DFT results

r2SCAN meta-GGA predicts that Na2RuCl6 (P21/c) has a Ru 4d electron count per atom (filled states) of 6.3, an occupied Ru 4d band center relative to the valence band maximum of -3.37 eV, a Cl 3p electron count per atom (filled states) of 5.4 and an occupied Cl 3p band center relative to the valence band maximum of -2.65 eV.

r²SCAN+U+rVV10 gives RbMnI$_3$ (#2) a m$_e$* (DOS) of 8.6 m_e, an effective density of states at the conduction band edge at 300 K of 6.4e+20 cm^-3, an energy separation to the next conduction band of the same spin of 0.00 eV, a hole eff. mass of 6.6 m_e, a hole DOS mass m$_{dh}$ of 5.9 m_e and an effective density of states in the valence band at 300 K of 3.6e+20 cm^-3.

r2SCAN meta-GGA gives Ti2IrPd5 (Pbam) a free-carrier plasma energy without interband screening of 3.24 eV, a lowest principal unscreened plasma frequency of 2.88 eV, a position of the lowest plasmon resonance of 9.25 eV, a solar absorptance at zero transmittance of 38 %, a daylight transmission at 10 nm thickness of 9 % and a width of the hyperbolic frequency range of 0.00 eV.

r2SCAN meta-GGA gives Ta2CoIrGe2 (Pm) a Ta 5d electron count per atom (filled states) of 3.9, an occupied Ta 5d band center relative to the valence band maximum of -2.39 eV, a Co 3d electron count per atom (filled states) of 7.9, an occupied Co 3d band center relative to the valence band maximum of -1.82 eV, an Ir 5d electron count per atom (filled states) of 7.9 and an occupied Ir 5d band center relative to the valence band maximum of -3.39 eV.

r2SCAN meta-GGA predicts that LaInGa (#74) has a heat of formation of -0.69 eV/atom.

r2SCAN meta-GGA gives Ag$_5$SiS$_4$ (#59) an Im ε$_{inter}$ at ħω = 3 eV of 3.7 and an Im ε$_{inter}$ at ħω = 5 eV of 6.7.

r2SCAN meta-GGA predicts that VAlGe (Fdd2) has an ω$_p$ of 2.68 eV, a root-mean-square Fermi velocity of 3.77 ×10⁵ m/s, a bulk resistivity × electron mean free path of 27.5 ×10⁻¹⁶ Ω m², an ω$_p$,min of 2.42 eV, a maximum plasma energy ħω_p of 3.04 eV and a resistivity–mean free path product along the best axis of 20.2 ×10⁻¹⁶ Ω m².

r²SCAN shifted to the HSE06 gap predicts that La2Ti3O9 (I23) has an E$_{onset}$ (direct absorption, α = 10/μm) of 4.65 eV, a direct-transition absorption coefficient α(589 nm) of 0.00 per μm and a limiting efficiency of a 0.5-micrometre-thick solar cell based on the direct absorption spectrum of 0.1 %.

r²SCAN shifted to the HSE06 gap gives half-Heusler NbRuSb (#216) a static refractive index n(0) of 4.20, an electronic part of the relative permittivity (ε$_{el}$) of 17.7, a refractive index at 589 nm of 5.49, an E$_{onset}$ (direct absorption, α = 1/μm) of 2.33 eV, a computed excess of the optical onset over the energy gap of 1.31 eV and an E$_{onset}$ (direct absorption, α = 10/μm) of 2.41 eV.

r²SCAN+rVV10 predicts that CsNa2SbCl6 (R3) has a ⟨q$_{Bader}$⟩(Cs) of 0.88 e, a ⟨q$_{Bader}$⟩(Na) of 0.88 e, a ⟨q$_{Bader}$⟩(Sb) of 1.70 e and a ⟨q$_{Bader}$⟩(Cl) of -0.72 e.

r2SCAN meta-GGA predicts that KInAs2O7 (P-1) has an energy separation ΔE to the next valence band of 0.01 eV.

r2SCAN meta-GGA predicts that LaAg2Al5 (Immm) has an Al 3p electron count per atom (filled states) of 2.2 and an Al 3p-band center vs. E$_F$ (occupied states) of -3.65 eV.

r²SCAN+rVV10 predicts that Ba6Sn7S20 (C2/c) has a C44 of 17.8 GPa, a C55 of 18.2 GPa, a C66 of 19.8 GPa, a C15 of -0.3 GPa, a C25 of 2.7 GPa and a C35 of 1.4 GPa.

r²SCAN+rVV10 predicts that C$_{12}$H$_{10}$N$_6$ (#2) has a distance to the convex hull of 268 meV per atom, an atomization energy per atom of 5.08 eV/atom and a calculated density of 1.52 g/cm3.

r2SCAN meta-GGA gives Mg$_2$Ni$_5$Si$_4$ (#69) a CIELAB lightness L* of 77, an a* (CIELAB colour) of 0.00, a CIELAB yellow-blue coordinate b* of 5 and a C* (CIELAB color) of 6.

r2SCAN meta-GGA predicts that La$_2$Cu$_4$Zn$_3$Ga (#115) has an ε$_1$ at 633 nm of -13 and an imaginary permittivity ε″ at 633 nm of 15.